Simulation summary

[r2SCAN+D3(BJ)+SOC] ordered RbGaSe₀.₅Te₁.₅ in C2: calculated E_gap = 1.8 eV
[rev-vdW-DF2] YRhAuAg in Pmmm: average volume per atom = 18 Å³ per atom
[MS0] ordered SrSi₀.₅Ge₀.₅O₃ in Fm3̄m: average volume per atom = 10 Å³ per atom
[DFT (LDA)] α-SnO in P4/nmm: frequency of the lowest Γ-point optical mode (negative values denote imaginary frequencies) = 122.1 cm^-1
[DFT-HSE06] Ag₂HgGeS₂Te₂ in C2: calculated smallest direct gap = 0.739 eV
[BLYP] AlVGe in P4/nmm: enthalpy of formation = -0.2 eV/atom
[DFT-r2SCAN] LaYRhPd in Amm2: enthalpy of formation = -0.8 eV/atom
[DFT-HSE06] Ir₇Rh₂ in P3̄1m: bulk modulus B_0 = 376 GPa
[r2SCAN-L] LuNi₄Au in F4̄3m: enthalpy of formation = -0.4 eV/atom
[DFT-PBEsol] CuTlTe₂ in I4̄2d: density of states N(E) averaged over approximately E_F ± 0.2 eV = 0.126 states/eV per atom
[r2SCANh] CaMgVI₆ in P312: maximum atom-resolved spin moment = 2.676 Bohr magnetons
[SOGGA] GaAl₂P₃ in I4̄m2, +1.2% uniaxial strain along [001]: energy relative to the unstrained structure = 0.758 meV per atom, uniaxial stress σ (positive in tension) = 1.050 GPa
[DFT-r2SCAN] PdAu₂ in C2/m: a-axis length = 8.908 Å, b-axis lattice constant = 4.079 Å, unit-cell parameter c = 5.726 Å, density = 16.68 g/cc, ⟨d_NN⟩ = 2.831 Å, β angle of the conventional unit cell = 106.7 degrees
[mBEEF] Hf₂InN in R3m (remark: doubtful: it includes the strain energy of another functional's geometry): ΔE relative to P63/mmc = 14.69 meV per atom
[DFT-PBEsol] Lu3Bi2SbO6 in C2/m: average volume per atom = 17 Å³ per atom
[DFT-HSE06] Cr₂Mn in Cmcm, -0.8% biaxial strain in the (010) plane: density of states N(E) averaged over approximately E_F ± 0.2 eV = 0.689 states/eV per atom, energy relative to the unstrained structure = 2.520 meV per atom, average in-plane stress (tensile positive) = -4.699 GPa
[DFT-HSE06] ordered In₀.₇₅Al₀.₂₅Sb in R3m: calculated smallest direct gap = 0.663 eV
[DFT-HSE06] AcGaF₆ in R3̄m, at 8 GPa: frequency of the lowest Γ-point optical mode (negative values denote imaginary frequencies) = -87.93 cm^-1
[r2SCAN-L] AgPd2Sn in P4mm: enthalpy of formation = -0.2 eV/atom
[DFT-HSE06] MgCdO2 in R3m: calculated E_gap = 2.2 eV
[GFN1-xTB (tight binding)] In₅GaP₅As in P3m1: elastic stiffness constant C44 = 20.91 GPa, Hill-averaged Poisson ratio = 0.342, estimated Vickers hardness (empirical correlation) = 3.526 GPa, isotropic aggregate V_P = 4.569 km s⁻¹, shear sound speed (polycrystalline) = 2.239 km s⁻¹, Debye temperature Θ_D from the average sound velocity = 252.9 K
[DFT-r2SCAN] ordered In₀.₅Al₀.₅BP₂ in Pmm2, at 7.5 GPa: frequency of the lowest Γ-point optical mode (negative values denote imaginary frequencies) = 84.67 cm^-1
[PET-OMAD-S (machine-learned potential)] ordered HfSi₀.₅Ge₀.₅ in Amm2: enthalpy of formation = -0.8 eV/atom
[AM05] Cs₃TeO₄H in P4̄3m: elastic stiffness constant C44 = 9.53 GPa, Hill-averaged Poisson ratio = 0.276, isotropic aggregate V_P = 2.649 km s⁻¹, shear sound speed (polycrystalline) = 1.475 km s⁻¹, Debye temperature Θ_D from the average sound velocity = 161.8 K